Computed values

Q: What does LAK on r²SCAN geometries give for a Zn atom (neighbours O at 1.92, 1.97 and 2.00 Å; nearest metal Zn at 2.49 Å; 2.06 Å from the defect) with the most spin in its sphere at an O vacancy (charge +1; the missing O was bonded to 1 In and 3 Zn; nearest metals Zn at 1.6 Å, In at 2.1 Å, Zn at 2.1 Å, Zn at 2.5 Å and Zn at 3.1 Å) in amorphous oxide of In and Zn in the atomic ratio 1:3 (remark: not checked against measurements; a learned potential made the glass; it may ionize in a larger cell; the isotropic part lacks core polarization; this form is never the stable one in HSE06)?
A: The zinc-67 isotropic hyperfine constant is 231 MHz, the smallest-magnitude principal component of the zinc-67 hyperfine interaction is 219 MHz, the zinc-67 principal hyperfine parameter A of intermediate magnitude is 223 MHz and the ⁶⁷Zn hyperfine principal value (largest in magnitude) is 250 MHz.

Task: estimate the r2SCAN result for a Zn atom (neighbours O at 1.95, 1.96 and 1.97 Å; nearest metal Zn at 2.79 Å; 2.14 Å from the defect) at an O vacancy holding one H (charge 0; as H on metal; the missing O was bonded to 1 In and 2 Zn; nearest metals Zn at 1.8 Å, In at 1.9 Å, Zn at 2.1 Å, Zn at 2.5 Å and Zn at 3.2 Å) in InGaZnO<sub>4</sub> in a low-density amorphous state at 5.24 g/cm³ (remark: not checked against measurements; a learned potential made the glass; the isotropic part lacks core polarization; this form is never the stable one in HSE06).
Answer: zinc-67 isotropic hyperfine constant 32.8 MHz, smallest-magnitude principal component of the zinc-67 hyperfine interaction 27.1 MHz, zinc-67 principal hyperfine parameter A of intermediate magnitude 29.9 MHz and ⁶⁷Zn hyperfine principal value (largest in magnitude) 41.5 MHz

Task: estimate the HSE06 on r²SCAN geometries result for a Zn atom (neighbours O at 1.94, 1.99, 2.06 and 2.24 Å; H at 1.66 Å; nearest metal Zn at 2.76 Å; 1.66 Å from the defect) at interstitial H (charge 0; as H on metal; nearest metals Zn at 1.7 Å, Zn at 1.8 Å, In at 2.8 Å, Zn at 2.9 Å and Zn at 3.3 Å) in amorphous oxide of In and Zn in the atomic ratio 1:2 (remark: a learned potential made the glass; the structure isn't a minimum in HSE06; the isotropic part lacks core polarization; this form is never the stable one in HSE06).
Answer: zinc-67 isotropic hyperfine constant -27.2 MHz, smallest-magnitude principal component of the zinc-67 hyperfine interaction -12.9 MHz, zinc-67 principal hyperfine parameter A of intermediate magnitude -27.8 MHz and ⁶⁷Zn hyperfine principal value (largest in magnitude) -40.9 MHz

Task: estimate the r2SCAN result for a Zn atom (neighbours O at 1.83 and 1.85 Å; nearest metal Ga at 2.61 Å; 2.53 Å from the defect) at an O vacancy holding one H (charge 0; as H on metal; the missing O was bonded to 2 Ga and 1 Zn; nearest metals Ga at 1.8 Å, Zn at 2.0 Å, Ga at 2.4 Å, Zn at 2.5 Å and Zn at 3.1 Å) in amorphous 1:3:6 indium-gallium-zinc oxide (remark: not checked against measurements; a learned potential made the glass; it may ionize in a larger cell; the isotropic part lacks core polarization; this form is never the stable one in HSE06).
Answer: zinc-67 isotropic hyperfine constant 192 MHz, smallest-magnitude principal component of the zinc-67 hyperfine interaction 175 MHz, zinc-67 principal hyperfine parameter A of intermediate magnitude 189 MHz and ⁶⁷Zn hyperfine principal value (largest in magnitude) 212 MHz

Task: estimate the HSE06 on r²SCAN geometries result for a Zn atom (neighbours O at 1.93, 1.94 and 2.11 Å; nearest metal In at 3.00 Å; 1.89 Å from the defect) at an O vacancy (charge +1; the missing O was bonded to 2 In, 1 Ga and 1 Zn; nearest metals Ga at 1.8 Å, Zn at 1.9 Å, In at 2.7 Å, In at 2.7 Å and Zn at 3.3 Å) in amorphous 2:1:2 indium-gallium-zinc oxide (remark: not checked against measurements; a learned potential made the glass; the isotropic part lacks core polarization; this form is never the stable one in HSE06).
Answer: zinc-67 isotropic hyperfine constant 212 MHz, smallest-magnitude principal component of the zinc-67 hyperfine interaction 204 MHz, zinc-67 principal hyperfine parameter A of intermediate magnitude 204 MHz and ⁶⁷Zn hyperfine principal value (largest in magnitude) 228 MHz

Task: estimate the r2SCAN result for a Zn atom (neighbours O at 1.98, 2.03, 2.07, 2.09 and 2.16 Å; nearest metal Ga at 2.92 Å; 4.75 Å from the defect) at an O vacancy holding one H (charge 0; as H on metal; the missing O was bonded to 2 Ga and 1 Zn; nearest metals Ga at 1.8 Å, Ga at 2.0 Å, Zn at 2.4 Å, Ga at 3.6 Å and Ga at 3.7 Å) in amorphous oxide of Ga and Zn in the atomic ratio 1:1 (remark: not checked against measurements; a learned potential made the glass; the isotropic part lacks core polarization; this form is never the stable one in HSE06).
Answer: zinc-67 isotropic hyperfine constant 10.1 MHz, smallest-magnitude principal component of the zinc-67 hyperfine interaction 9.0 MHz, zinc-67 principal hyperfine parameter A of intermediate magnitude 9.8 MHz and ⁶⁷Zn hyperfine principal value (largest in magnitude) 11.6 MHz

Task: estimate the LAK on r²SCAN geometries result for a Zn atom (neighbours O at 1.96, 2.08 and 2.08 Å; nearest metal Zn at 2.75 Å; 1.72 Å from the defect) with the most spin in its sphere at an O vacancy (charge +1; the missing O was bonded to 1 Ga and 2 Zn; nearest metals Zn at 1.7 Å, Ga at 1.9 Å, Zn at 2.5 Å, Zn at 3.4 Å and Zn at 3.4 Å) in amorphous Ga-Zn oxide (Ga:Zn = 1:2) (remark: not checked against measurements; a learned potential made the glass; the isotropic part lacks core polarization; this form is never the stable one in HSE06).
Answer: zinc-67 isotropic hyperfine constant 330 MHz, smallest-magnitude principal component of the zinc-67 hyperfine interaction 320 MHz, zinc-67 principal hyperfine parameter A of intermediate magnitude 320 MHz and ⁶⁷Zn hyperfine principal value (largest in magnitude) 350 MHz

Task: estimate the LAK on r²SCAN geometries result for a Zn atom (neighbours O at 1.89, 1.92, 2.03 and 2.13 Å; H at 1.80 Å; nearest metal Zn at 2.94 Å; 1.8 Å from the defect) at interstitial H (charge 0; as H on metal; nearest metals Zn at 1.8 Å, In at 2.0 Å, Zn at 3.1 Å, In at 3.1 Å and Zn at 3.1 Å) in amorphous 4:2:3 indium-gallium-zinc oxide (remark: a learned potential made the glass; the structure isn't a minimum in HSE06; the isotropic part lacks core polarization; this form is never the stable one in HSE06).
Answer: zinc-67 isotropic hyperfine constant -52.9 MHz, smallest-magnitude principal component of the zinc-67 hyperfine interaction -38.7 MHz, zinc-67 principal hyperfine parameter A of intermediate magnitude -45.7 MHz and ⁶⁷Zn hyperfine principal value (largest in magnitude) -74.3 MHz

Q: What does LAK on r²SCAN geometries give for a Zn atom (neighbours O at 1.95, 1.97, 2.05 and 2.43 Å; nearest metal Ga at 2.70 Å; 1.87 Å from the defect) at an O vacancy holding one H (charge 0; as H on metal; the missing O was bonded to 2 Ga and 1 Zn; nearest metals Ga at 1.7 Å, Zn at 1.9 Å, Ga at 1.9 Å, Ga at 2.9 Å and Zn at 3.5 Å) in amorphous In-Ga-Zn oxide (In:Ga:Zn = 1:3:2) (remark: not checked against measurements; a learned potential made the glass; the isotropic part lacks core polarization; this form is never the stable one in HSE06)?
A: The zinc-67 isotropic hyperfine constant is 156 MHz, the smallest-magnitude principal component of the zinc-67 hyperfine interaction is 144 MHz, the zinc-67 principal hyperfine parameter A of intermediate magnitude is 145 MHz and the ⁶⁷Zn hyperfine principal value (largest in magnitude) is 178 MHz.

Q: What does LAK on r²SCAN geometries give for a Zn atom (neighbours O at 1.95, 1.97, 1.97 and 2.21 Å; H at 1.83 Å; nearest metal Zn at 2.83 Å; 1.83 Å from the defect) at interstitial H (charge 0; as H on metal; nearest metals Zn at 1.8 Å, Zn at 1.8 Å, In at 2.9 Å, In at 3.0 Å and Zn at 3.2 Å) in amorphous In-Zn oxide (In:Zn = 1:1) (remark: a learned potential made the glass; the structure isn't a minimum in HSE06; the isotropic part lacks core polarization; this form is never the stable one in HSE06)?
A: The zinc-67 isotropic hyperfine constant is -39.6 MHz, the smallest-magnitude principal component of the zinc-67 hyperfine interaction is -24.5 MHz, the zinc-67 principal hyperfine parameter A of intermediate magnitude is -43.1 MHz and the ⁶⁷Zn hyperfine principal value (largest in magnitude) is -51.3 MHz.

Task: estimate the LAK on r²SCAN geometries result for a Zn atom (neighbours O at 1.84, 1.93 and 1.95 Å; nearest metal Zn at 2.82 Å; 2.22 Å from the defect) at an O vacancy (charge +1; the missing O was bonded to 1 In, 1 Ga and 2 Zn; nearest metals In at 1.8 Å, Zn at 2.2 Å, Zn at 2.6 Å, Ga at 3.0 Å and Ga at 3.6 Å) in amorphous In-Ga-Zn oxide (In:Ga:Zn = 3:1:2) (remark: not checked against measurements; a learned potential made the glass; the isotropic part lacks core polarization; this form is never the stable one in HSE06).
Answer: zinc-67 isotropic hyperfine constant 8.1 MHz, smallest-magnitude principal component of the zinc-67 hyperfine interaction 3.1 MHz, zinc-67 principal hyperfine parameter A of intermediate magnitude 5.8 MHz and ⁶⁷Zn hyperfine principal value (largest in magnitude) 15.3 MHz

Task: estimate the r2SCAN result for a Zn atom (neighbours O at 1.96, 1.97, 2.01 and 2.16 Å; nearest metal Zn at 2.86 Å; 5.07 Å from the defect) at an O vacancy holding two H (charge +1; as one H on metal and a hydroxyl; the missing O was bonded to 3 Ga; nearest metals Ga at 1.8 Å, Ga at 1.9 Å, Ga at 2.3 Å, Zn at 2.8 Å and Ga at 3.0 Å) in amorphous oxide of Ga and Zn in the atomic ratio 5:1 (remark: not checked against measurements; a learned potential made the glass; the isotropic part lacks core polarization; this form is never the stable one in HSE06).
Answer: zinc-67 isotropic hyperfine constant 19.9 MHz, smallest-magnitude principal component of the zinc-67 hyperfine interaction 19.3 MHz, zinc-67 principal hyperfine parameter A of intermediate magnitude 19.5 MHz and ⁶⁷Zn hyperfine principal value (largest in magnitude) 21.0 MHz

Task: estimate the r2SCAN result for a Zn atom (neighbours O at 1.93, 1.94 and 2.00 Å; nearest metal Zn at 2.88 Å; 1.99 Å from the defect) at an O vacancy holding one H (charge 0; as H on metal; the missing O was bonded to 1 Ga and 3 Zn; nearest metals Ga at 1.7 Å, Zn at 2.0 Å, Zn at 2.0 Å, Zn at 2.2 Å and Zn at 3.1 Å) in amorphous oxide of Ga and Zn in the atomic ratio 1:5 (remark: not checked against measurements; a learned potential made the glass; the isotropic part lacks core polarization; this form is never the stable one in HSE06).
Answer: zinc-67 isotropic hyperfine constant 99.0 MHz, smallest-magnitude principal component of the zinc-67 hyperfine interaction 89.0 MHz, zinc-67 principal hyperfine parameter A of intermediate magnitude 93.0 MHz and ⁶⁷Zn hyperfine principal value (largest in magnitude) 115 MHz

Task: estimate the LAK on r²SCAN geometries result for a Zn atom (neighbours O at 1.92, 1.94, 2.11, 2.14 and 2.26 Å; nearest metal Zn at 2.77 Å; 3.85 Å from the defect) at interstitial H (charge 0; as H on metal; nearest metals Zn at 1.7 Å, Zn at 1.7 Å, Ga at 2.7 Å, Zn at 3.1 Å and In at 3.2 Å) in amorphous 1:1:2 indium-gallium-zinc oxide (remark: a learned potential made the glass; the structure isn't a minimum in HSE06; the isotropic part lacks core polarization; this form is never the stable one in HSE06).
Answer: zinc-67 isotropic hyperfine constant -7.7 MHz, smallest-magnitude principal component of the zinc-67 hyperfine interaction -5.4 MHz, zinc-67 principal hyperfine parameter A of intermediate magnitude -7.8 MHz and ⁶⁷Zn hyperfine principal value (largest in magnitude) -9.8 MHz

Q: What does HSE06 on r²SCAN geometries give for a Zn atom (neighbours O at 1.88, 1.89 and 1.89 Å; nearest metal In at 3.08 Å; 2.48 Å from the defect) at an O vacancy (charge +1; the missing O was bonded to 1 In and 3 Zn; nearest metals In at 2.0 Å, Zn at 2.4 Å, Zn at 2.5 Å, Zn at 2.7 Å and Zn at 3.7 Å) in amorphous 5:1:6 indium-gallium-zinc oxide (remark: not checked against measurements; a learned potential made the glass; the isotropic part lacks core polarization; this form is never the stable one in HSE06)?
A: The zinc-67 isotropic hyperfine constant is -6.8 MHz, the smallest-magnitude principal component of the zinc-67 hyperfine interaction is -3.9 MHz, the zinc-67 principal hyperfine parameter A of intermediate magnitude is -7.5 MHz and the ⁶⁷Zn hyperfine principal value (largest in magnitude) is -8.9 MHz.

Q: What does HSE06 on r²SCAN geometries give for a Zn atom (neighbours O at 1.98, 1.99, 2.09, 2.10 and 2.11 Å; nearest metal Zn at 2.86 Å; 4.25 Å from the defect) at an O vacancy holding two H (charge +1; as two H on metals; the missing O was bonded to 3 In; nearest metals In at 2.1 Å, In at 2.1 Å, In at 2.2 Å, Zn at 3.3 Å and Zn at 3.4 Å) in amorphous oxide of In and Zn in the atomic ratio 5:1 (remark: a learned potential made the glass; the structure isn't a minimum in HSE06; the isotropic part lacks core polarization; this form is never the stable one in HSE06)?
A: The zinc-67 isotropic hyperfine constant is -19.6 MHz, the smallest-magnitude principal component of the zinc-67 hyperfine interaction is -16.0 MHz, the zinc-67 principal hyperfine parameter A of intermediate magnitude is -19.2 MHz and the ⁶⁷Zn hyperfine principal value (largest in magnitude) is -23.7 MHz.

Task: estimate the HSE06 on r²SCAN geometries result for a Zn atom (neighbours O at 1.92, 1.93, 1.96 and 1.97 Å; nearest metal Zn at 2.79 Å; 3.03 Å from the defect) at interstitial H (charge 0; as H on metal; nearest metals Zn at 1.7 Å, Zn at 1.8 Å, Zn at 2.1 Å, Zn at 3.0 Å and Zn at 3.1 Å) in amorphous oxide of In and Zn in the atomic ratio 1:5 (remark: a learned potential made the glass; the structure isn't a minimum in HSE06; the isotropic part lacks core polarization; this form is never the stable one in HSE06).
Answer: zinc-67 isotropic hyperfine constant -8.7 MHz, smallest-magnitude principal component of the zinc-67 hyperfine interaction -6.9 MHz, zinc-67 principal hyperfine parameter A of intermediate magnitude -9.1 MHz and ⁶⁷Zn hyperfine principal value (largest in magnitude) -10.0 MHz

Task: estimate the HSE06 on r²SCAN geometries result for a Zn atom (neighbours O at 1.94, 2.02 and 2.02 Å; nearest metal Zn at 2.88 Å; 1.87 Å from the defect) with the most spin in its sphere at an O vacancy (charge +1; the missing O was bonded to 2 In and 2 Zn; nearest metals Zn at 1.9 Å, Zn at 2.0 Å, In at 2.4 Å, In at 2.5 Å and Ga at 3.3 Å) in amorphous 2:1:1 indium-gallium-zinc oxide (remark: not checked against measurements; a learned potential made the glass; it may ionize in a larger cell; the isotropic part lacks core polarization; this form is never the stable one in HSE06).
Answer: zinc-67 isotropic hyperfine constant 367 MHz, smallest-magnitude principal component of the zinc-67 hyperfine interaction 360 MHz, zinc-67 principal hyperfine parameter A of intermediate magnitude 360 MHz and ⁶⁷Zn hyperfine principal value (largest in magnitude) 382 MHz

Q: What does HSE06 on r²SCAN geometries give for a Zn atom (neighbours O at 1.94, 1.98, 2.05, 2.22 and 2.27 Å; nearest metal Ga at 3.12 Å; 3.34 Å from the defect) at an O vacancy holding one H (charge 0; as H on metal; the missing O was bonded to 2 Ga and 1 Zn; nearest metals Ga at 1.6 Å, Ga at 1.8 Å, Zn at 2.1 Å, Ga at 3.2 Å and Ga at 3.3 Å) in amorphous oxide of Ga and Zn in the atomic ratio 2:1 (remark: not checked against measurements; a learned potential made the glass; the isotropic part lacks core polarization; this form is never the stable one in HSE06)?
A: The zinc-67 isotropic hyperfine constant is 11.6 MHz, the smallest-magnitude principal component of the zinc-67 hyperfine interaction is 10.5 MHz, the zinc-67 principal hyperfine parameter A of intermediate magnitude is 10.9 MHz and the ⁶⁷Zn hyperfine principal value (largest in magnitude) is 13.4 MHz.

Q: What does r2SCAN give for a Zn atom (neighbours O at 1.91, 1.94, 2.05 and 2.08 Å; H at 1.99 Å; nearest metal In at 2.99 Å; 1.99 Å from the defect) at interstitial H (charge 0; as H on metal; nearest metals Zn at 2.0 Å, In at 2.2 Å, Zn at 2.6 Å, In at 2.8 Å and In at 3.1 Å) in amorphous 4:1:1 indium-gallium-zinc oxide (remark: a learned potential made the glass; the structure isn't a minimum in HSE06; the isotropic part lacks core polarization; this form is never the stable one in HSE06)?
A: The zinc-67 isotropic hyperfine constant is -45.2 MHz, the smallest-magnitude principal component of the zinc-67 hyperfine interaction is -39.9 MHz, the zinc-67 principal hyperfine parameter A of intermediate magnitude is -42.8 MHz and the ⁶⁷Zn hyperfine principal value (largest in magnitude) is -52.8 MHz.